First-principles data

| Formula | Symmetry | System | Theory | Remark | Calculated E_g [eV] | measured |
|---|---|---|---|---|---|---|
| zinc-blende SiGe | F4̄3m, cubic | (110) plane strained biaxially by +2%, remaining dimensions unchanged | AM05 | - | 0.52 | Si0.5Ge0.5 (alloy, amorphous): optical gap = 1.43 eV (film, hydrogenated a-Si,Ge:H, about 50 at.% Ge, magnetron sputtered, Tauc plot) |
| BiSb3P4S4 | P1 | - | M06-SX | - | 1.68 | - |
| cubic AlPd₂Zr | Fm3̄m, cubic | in the ZrPd₂In lattice | LDA+SOC | - | 0.00 | unstrained AlPd2Zr (Heusler, Fm-3m): band gap = 0 eV (a metal, no gap) |
| rock-salt strontium monoxide | Fm3̄m, cubic | +1.2% (110) biaxial strain | LDA | - | 3.13 | unstrained SrO (Fm-3m): band gap = 6.0 eV |
| cubic Ca₄Na₄As₃P | P4̄3m, cubic | - | r²SCAN | - | 2.07 | - |
| trigonal Zn₂SeTe | P3m1, trigonal | under an applied pressure of 0.5 GPa | SCAN | - | 0.90 | ZnSe0.5Te0.5 (alloy, F-43m) at ambient pressure: band gap = 2.3 eV |
| cubic HgSrKAs | F4̄3m, cubic | in the KSrHgSb lattice | DD-PBE0 | - | 1.00 | - |
| trigonal AlGeO₃ | P3̄1m, trigonal | under an applied pressure of 2.5 GPa | DD-r2SCANH | - | 6.68 | - |
| monoclinic AgPtPdS₃ | C2/m, monoclinic | - | LDA | doubtful: the gap is so narrow that the bands may be crossed or inverted | 0.13 | - |
| tetragonal Ni₂LuSi₂ | I4/mmm, tetragonal | -1% uniaxial deformation along [100] | HSE06 | - | 0.00 | - |
| Sn2PtSe6 | P-31m | -0.75% biaxial strain in the (0001) plane | HSE06 | - | 1.57 | - |
| monoclinic AuCu₅ | C2/m, monoclinic | in the Cu₅In lattice | mTASK | - | 0.00 | - |
| RbVCl3 | P63/mmc | - | WC | not the ground state; doubtful: the result may owe much to the strain of another method's geometry | 0.00 | - |
| orthorhombic VCu₂Te₂S₂ | Cmm2, orthorhombic | - | r²SCAN | - | 0.00 | - |
| monoclinic Al₂Cs₂As₂S | C2/m, monoclinic | under an applied pressure of 8 GPa | HSE06 | - | 2.10 | - |
| rhombohedral magnesium carbodiimide | R3̄m, rhombohedral | -1% uniaxial deformation along [0001] | LDA | - | 3.66 | - |